Calculated properties

Crystal	Symmetry	Method	Volume [Å^3/atom]
AlFeTi	Imma	r²SCAN	14.4